Relaxed structures from a DFT study of CHCHCH adsorbed on Al/Cu-terminated θ-CuAl2(101)

They can include metastable forms and reference structures, such as a clean host or a free molecule. Learned potentials proposed many of the starting structures, and made any amorphous part.

A slab (Al48C3Cu24H3), relaxed in rev-vdW-DF2 with the first 30 atoms held:
78
Lattice="12.0884 0 0 -3.0221 11.6434 0 0 0 22.5" pbc="T T F"
Al 3.979 2.763 6
Al 10.023 2.763 6
Al 0.957 6.644 6
Al 7.001 6.644 6
Al -2.065 10.525 6
Al 3.979 10.525 6
Cu 0 1.254 6.348
Cu 6.044 1.254 6.348
Cu 3.022 5.135 6.348
Cu 9.066 5.135 6.348
Cu 0 9.016 6.348
Cu 6.044 9.016 6.348
Al 0.957 3.626 6.696
Al 7.001 3.626 6.696
Al 3.979 7.507 6.696
Al 10.023 7.507 6.696
Al 0.957 11.388 6.696
Al 7.001 11.388 6.696
Al 2.065 1.235 7.896
Al 8.11 1.235 7.896
Al -0.957 5.116 7.896
Al 5.088 5.116 7.896
Al 2.065 8.997 7.896
Al 8.11 8.997 7.896
Cu 3.022 3.607 8.244
Cu 9.066 3.607 8.244
Cu 0 7.488 8.244
Cu 6.044 7.488 8.244
Cu 3.022 11.369 8.244
Cu 9.066 11.369 8.244
Al 5.08 2.079 8.598
Al 11.091 2.084 8.598
Al 8.072 5.949 8.611
Al 2.054 5.962 8.598
Al -0.984 9.839 8.583
Al 5.081 9.845 8.594
Al 3.994 7.446 9.738
Al 10.033 7.453 9.726
Al 0.957 11.318 9.744
Al 0.957 3.551 9.751
Al 6.995 3.58 9.785
Al 6.999 11.345 9.756
Cu 2.995 2.031 10.135
Cu -0.003 5.919 10.13
Cu 3.003 9.795 10.122
Cu 9.026 9.79 10.14
Cu 9.026 2.075 10.179
Cu 6.041 5.897 10.206
Al 7.045 0.445 10.456
Al 0.938 0.488 10.506
Al 3.983 4.365 10.528
Al 9.99 4.435 10.509
Al 0.953 8.272 10.485
Al 6.996 8.186 10.573
Al 5.013 1.848 11.62
Al 11.076 2.008 11.641
Al 2.047 5.912 11.636
Al -1.013 9.745 11.65
Al 5.017 9.728 11.678
Al 8.078 5.89 11.832
Cu 2.992 0.4 12.025
Cu 9.084 0.401 12.04
Cu 0.022 4.318 12.017
Cu 2.996 8.217 12.007
Cu 9.103 8.193 12.029
Cu 5.895 4.119 12.159
Al 7.648 2.401 12.32
Al 1.65 2.509 12.338
Al -1.263 6.489 12.3
Al 4.823 6.657 12.298
Al 1.653 10.298 12.337
Al 7.7 10.263 12.331
C 7.593 4.712 13.373
C 5.252 5.482 13.826
H 8.452 4.222 13.863
C 6.425 4.835 14.209
H 4.407 5.344 14.515
H 6.421 4.281 15.161

A slab (Al48C3Cu24H3), relaxed in rev-vdW-DF2 with the first 30 atoms held:
78
Lattice="12.0884 0 0 -3.0221 11.6434 0 0 0 22.5" pbc="T T F"
Al 3.979 2.763 6
Al 10.023 2.763 6
Al 0.957 6.644 6
Al 7.001 6.644 6
Al -2.065 10.525 6
Al 3.979 10.525 6
Cu 0 1.254 6.348
Cu 6.044 1.254 6.348
Cu 3.022 5.135 6.348
Cu 9.066 5.135 6.348
Cu 0 9.016 6.348
Cu 6.044 9.016 6.348
Al 0.957 3.626 6.696
Al 7.001 3.626 6.696
Al 3.979 7.507 6.696
Al 10.023 7.507 6.696
Al 0.957 11.388 6.696
Al 7.001 11.388 6.696
Al 2.065 1.235 7.896
Al 8.11 1.235 7.896
Al -0.957 5.116 7.896
Al 5.088 5.116 7.896
Al 2.065 8.997 7.896
Al 8.11 8.997 7.896
Cu 3.022 3.607 8.244
Cu 9.066 3.607 8.244
Cu 0 7.488 8.244
Cu 6.044 7.488 8.244
Cu 3.022 11.369 8.244
Cu 9.066 11.369 8.244
Al 5.046 2.081 8.575
Al 11.143 2.084 8.612
Al 2.052 5.983 8.586
Al 8.08 5.962 8.581
Al 5.068 9.833 8.624
Al -0.966 9.85 8.591
Al 7.001 3.559 9.743
Al 10.039 7.452 9.698
Al 0.988 3.605 9.756
Al 3.985 7.443 9.767
Al 0.959 11.347 9.796
Al 7.013 11.309 9.774
Cu 9.052 2.038 10.115
Cu -0.016 5.938 10.145
Cu 6.021 5.92 10.136
Cu 2.993 2.071 10.188
Cu 2.976 9.801 10.155
Cu 9.078 9.815 10.219
Al 1.076 0.442 10.391
Al 7.066 0.462 10.515
Al 3.975 4.38 10.527
Al 10.033 4.403 10.467
Al 0.856 8.298 10.54
Al 6.988 8.288 10.543
Al 5.129 2.018 11.558
Al 2.014 5.884 11.65
Al 10.993 2.069 11.662
Al 8.046 5.818 11.653
Al 5.082 9.778 11.703
Cu 9.078 8.056 11.913
Cu 9.136 0.412 12.04
Cu 0.023 4.308 12.008
Cu 6.072 4.305 12.034
Cu 3.037 8.182 12.029
Cu 3.179 0.483 12.103
Al -1.175 9.847 12.139
Al 1.481 2.373 12.339
Al 7.768 2.535 12.341
Al 4.684 6.395 12.34
Al 1.647 10.23 12.346
Al -1.328 6.383 12.357
Al 8.388 11.077 12.368
C -2.265 10.697 13.742
C 2.16 1.194 13.809
C 1.542 0.072 14.377
H 2.791 1.752 14.516
H 9.463 9.94 14.458
H -1.274 11.554 15.447

A slab (Al48C3Cu24H3), relaxed in rev-vdW-DF2 with the first 30 atoms held:
78
Lattice="12.0884 0 0 -3.0221 11.6434 0 0 0 22.5" pbc="T T F"
Al 3.979 2.763 6
Al 10.023 2.763 6
Al 0.957 6.644 6
Al 7.001 6.644 6
Al -2.065 10.525 6
Al 3.979 10.525 6
Cu 0 1.254 6.348
Cu 6.044 1.254 6.348
Cu 3.022 5.135 6.348
Cu 9.066 5.135 6.348
Cu 0 9.016 6.348
Cu 6.044 9.016 6.348
Al 0.957 3.626 6.696
Al 7.001 3.626 6.696
Al 3.979 7.507 6.696
Al 10.023 7.507 6.696
Al 0.957 11.388 6.696
Al 7.001 11.388 6.696
Al 2.065 1.235 7.896
Al 8.11 1.235 7.896
Al -0.957 5.116 7.896
Al 5.088 5.116 7.896
Al 2.065 8.997 7.896
Al 8.11 8.997 7.896
Cu 3.022 3.607 8.244
Cu 9.066 3.607 8.244
Cu 0 7.488 8.244
Cu 6.044 7.488 8.244
Cu 3.022 11.369 8.244
Cu 9.066 11.369 8.244
Al 5.058 2.08 8.59
Al 11.121 2.094 8.591
Al 2.062 5.966 8.578
Al 8.088 5.954 8.608
Al -0.978 9.838 8.592
Al 5.077 9.848 8.592
Al 7.006 3.555 9.748
Al 7.019 11.341 9.744
Al 0.935 3.602 9.791
Al 10.022 7.434 9.77
Al 4.006 7.456 9.767
Al 0.96 11.341 9.759
Cu 9.052 2.041 10.129
Cu 0.008 5.939 10.123
Cu 2.971 2.053 10.161
Cu 6.063 5.939 10.198
Cu 3.027 9.823 10.159
Cu 9.057 9.784 10.172
Al 1.041 8.314 10.411
Al 0.922 0.537 10.503
Al 7.012 0.512 10.507
Al 4.014 4.343 10.501
Al 10.023 4.43 10.482
Al 7.032 8.251 10.489
Al 2.072 5.87 11.57
Al 5.032 1.977 11.662
Al 11.062 2.05 11.656
Al -1.004 9.842 11.665
Al 5.071 9.763 11.653
Al 8.097 5.748 11.767
Cu 3.022 0.448 12.04
Cu 9.089 0.445 12.026
Cu 6.028 4.271 12.032
Cu 3.053 8.208 12.051
Cu 9.139 8.2 12.083
Cu -0.114 4.43 12.153
Al -0.609 7.18 12.237
Al 7.743 2.556 12.342
Al 4.704 6.42 12.349
Al 7.718 10.313 12.317
Al 1.611 2.58 12.353
Al 1.719 10.357 12.365
C 8.835 6.721 13.413
C -0.876 5.897 13.686
H 7.942 6.892 14.034
C 9.879 6.031 14.1
H -0.182 5.499 14.434
H 9.598 5.584 15.068

A slab (Al48C3Cu24H3), relaxed in rev-vdW-DF2 with the first 30 atoms held:
78
Lattice="12.0884 0 0 -3.0221 11.6434 0 0 0 22.5" pbc="T T F"
Al 3.979 2.763 6
Al 10.023 2.763 6
Al 0.957 6.644 6
Al 7.001 6.644 6
Al -2.065 10.525 6
Al 3.979 10.525 6
Cu 0 1.254 6.348
Cu 6.044 1.254 6.348
Cu 3.022 5.135 6.348
Cu 9.066 5.135 6.348
Cu 0 9.016 6.348
Cu 6.044 9.016 6.348
Al 0.957 3.626 6.696
Al 7.001 3.626 6.696
Al 3.979 7.507 6.696
Al 10.023 7.507 6.696
Al 0.957 11.388 6.696
Al 7.001 11.388 6.696
Al 2.065 1.235 7.896
Al 8.11 1.235 7.896
Al -0.957 5.116 7.896
Al 5.088 5.116 7.896
Al 2.065 8.997 7.896
Al 8.11 8.997 7.896
Cu 3.022 3.607 8.244
Cu 9.066 3.607 8.244
Cu 0 7.488 8.244
Cu 6.044 7.488 8.244
Cu 3.022 11.369 8.244
Cu 9.066 11.369 8.244
Al 5.063 2.085 8.6
Al 11.109 2.084 8.576
Al 2.06 5.976 8.591
Al 8.084 5.971 8.593
Al -0.967 9.854 8.588
Al 5.098 9.847 8.652
Al 0.945 3.585 9.713
Al 7.027 3.566 9.767
Al 3.986 7.456 9.753
Al 10.029 7.456 9.751
Al 0.942 11.353 9.796
Al 7.041 11.363 9.814
Cu -0.022 5.915 10.142
Cu 6.019 5.923 10.141
Cu 2.994 2.061 10.163
Cu 9.111 2.061 10.211
Cu 2.987 9.805 10.156
Cu 9.062 9.832 10.153
Al 0.916 0.612 10.412
Al 6.96 0.499 10.479
Al 3.958 4.389 10.524
Al 10.001 4.398 10.516
Al 0.993 8.223 10.495
Al 6.999 8.295 10.522
Al 5.032 2.009 11.618
Al -0.977 9.721 11.615
Al 1.996 5.849 11.702
Al 8.042 5.923 11.662
Al 5.073 9.724 11.701
Cu 8.936 0.368 11.978
Cu -0.048 4.318 12.01
Cu 6.065 4.315 12.031
Cu 3.033 8.176 12.042
Cu 9.069 8.251 12.029
Cu 2.936 0.41 12.11
Al 11.037 1.989 12.097
Al 1.78 2.765 12.285
Al -1.388 6.432 12.334
Al 4.704 6.425 12.334
Al 1.66 10.29 12.342
Al 7.69 2.51 12.354
Al 8.109 10.722 12.352
C 11.58 0.677 13.611
C 1.959 1.386 13.727
C 0.78 0.84 14.234
H 10.802 0.5 14.373
H 2.756 1.482 14.476
H 0.814 0.526 15.291

A slab (Al48C3Cu24H3), relaxed in rev-vdW-DF2 with the first 30 atoms held:
78
Lattice="12.0884 0 0 -3.0221 11.6434 0 0 0 22.5" pbc="T T F"
Al 3.979 2.763 6
Al 10.023 2.763 6
Al 0.957 6.644 6
Al 7.001 6.644 6
Al -2.065 10.525 6
Al 3.979 10.525 6
Cu 0 1.254 6.348
Cu 6.044 1.254 6.348
Cu 3.022 5.135 6.348
Cu 9.066 5.135 6.348
Cu 0 9.016 6.348
Cu 6.044 9.016 6.348
Al 0.957 3.626 6.696
Al 7.001 3.626 6.696
Al 3.979 7.507 6.696
Al 10.023 7.507 6.696
Al 0.957 11.388 6.696
Al 7.001 11.388 6.696
Al 2.065 1.235 7.896
Al 8.11 1.235 7.896
Al -0.957 5.116 7.896
Al 5.088 5.116 7.896
Al 2.065 8.997 7.896
Al 8.11 8.997 7.896
Cu 3.022 3.607 8.244
Cu 9.066 3.607 8.244
Cu 0 7.488 8.244
Cu 6.044 7.488 8.244
Cu 3.022 11.369 8.244
Cu 9.066 11.369 8.244
Al 5.056 2.078 8.571
Al 11.1 2.078 8.57
Al 2.048 5.97 8.603
Al 8.094 5.961 8.589
Al -0.989 9.842 8.573
Al 5.072 9.845 8.584
Al 7.018 3.534 9.71
Al 0.935 3.566 9.724
Al 7.025 11.341 9.738
Al 0.93 11.355 9.697
Al 10.049 7.436 9.752
Al 3.986 7.452 9.791
Cu 9.049 2.028 10.127
Cu 2.99 2.066 10.144
Cu 6.04 5.901 10.126
Cu 9.06 9.798 10.146
Cu 0.033 5.942 10.2
Cu 3 9.797 10.155
Al 0.941 0.511 10.489
Al 7.013 0.498 10.482
Al 10.003 4.366 10.475
Al 7.016 8.248 10.504
Al 0.981 8.274 10.522
Al 3.911 4.389 10.567
Al 5.034 1.952 11.638
Al -0.963 9.784 11.627
Al 5.106 9.81 11.567
Al 11.054 1.963 11.662
Al 8.039 5.858 11.656
Al 1.937 5.702 11.91
Cu 9.093 0.417 12.022
Cu 2.959 0.476 12.023
Cu -0.097 4.243 12.005
Cu 6.111 4.192 11.951
Cu 9.098 8.189 12.02
Cu 3.074 8.409 12.139
Al 4.864 6.274 12.239
Al 7.756 2.487 12.345
Al 1.634 2.571 12.33
Al -1.431 6.341 12.319
Al 7.737 10.298 12.325
Al 1.751 10.57 12.253
C 1.942 7.056 13.358
H 0.941 7.347 13.712
C 4.358 7.521 13.651
C 3.017 7.615 14.097
H 5.119 8.059 14.229
H 2.793 8.23 14.98
